Calculated properties

Compound, Space group, Case, Theory, Remark, Result, lab value
Ni3Sn4, C2/m, under uniaxial strain of -1.2% in the [100] direction, HSE06, -, calculated energy band gap 0.0 eV, "unstrained Ni3Sn4 (C2/m): band gap 0 eV (metallic, no gap)"
Li2ThBi2, P-3m1, at 3 GPa, HSE06, -, calculated minimum direct band gap 1.184 eV; hole effective mass m_h* harmonically averaged over directions 0.216 m₀, -
Sc5SnTe4, I4/m, -, r²SCAN, -, formation enthalpy -1.2 eV per atom, -
Ni7Pt, Cmmm, -, MEAM (force field), -, lowest optical-branch frequency at the BZ center (negative for an imaginary mode) 133.1 1/cm, -
Ti3Co5, Cmmm, +0.5% uniaxial strain along [001], PBEsol, -, density of states within about 0.2 eV of the Fermi energy 0.661 states/eV per atom; spin polarization ratio near the Fermi energy -16.17 %; highest spin moment of any atom 0.426 μ_B; energy relative to the unstrained structure 0.089 meV per atom; tension-positive uniaxial stress 1.021 GPa, -
Al2Ba3Ge2, Immm, -, r²SCAN, -, density of states within about 0.2 eV of the Fermi energy 0.368 states/eV per atom; polycrystalline shear modulus in the Voigt-Reuss-Hill approximation 22.85 GPa; Hill-averaged Young's modulus 56.69 GPa; ν_H 0.240; longitudinal sound velocity v_l (polycrystalline) 3.848 km s⁻¹; aggregate shear-wave velocity V_S 2.249 km s⁻¹, -
Ti8MoWCo6, I4/mmm, -, MACE-MPA-0 (machine-learned potential), -, lowest optical-branch frequency at the BZ center (negative for an imaginary mode) 62.31 1/cm, -
C22H8S6, P-1, pressure: 1 GPa, LDA, -, hole effective mass m_h* harmonically averaged over directions 2.655 m₀, -
Au2Hg2Y2Zn, P-1, ordered P-1 structure with 75% unlike-atom pairs, r²SCAN, -, polycrystalline shear modulus in the Voigt-Reuss-Hill approximation 28.94 GPa; Hill-averaged Young's modulus 78.21 GPa; highest Γ-point phonon frequency of the simulation cell 183.5 1/cm; ν_H 0.351; longitudinal sound velocity v_l (polycrystalline) 3.326 km s⁻¹; aggregate shear-wave velocity V_S 1.593 km s⁻¹, -
Ag2SSe3SiZn, Cm, (001) in-plane biaxial strain of +1.2%, r²SCAN, doubtful, hole effective mass m_h* harmonically averaged over directions 0.546 m₀, -
Al2CuGeO5, P3m1, -, r²SCAN+rVV10, -, V/N 10 A^3/atom, -
indium(II) selenide (InSe), C2/m, (100) in-plane biaxial strain of -1%, HSE06+D3, -, m_e* 0.24 m₀, unstrained InSe (phase not stated): electron mass 0.143 m_e